Within MACE-MPA-0 (machine-learned potential), Ir2 Sn1 Y1 in I4/mmm is found to have a shear modulus (Hill average) of 62.72 GPa, a Young's modulus (Hill average) of 166.2 GPa, an elastic constant C11 of 218.2 GPa, an elastic constant C12 of 98.12 GPa, an elastic constant C13 of 143.4 GPa and an elastic constant C33 of 231.6 GPa.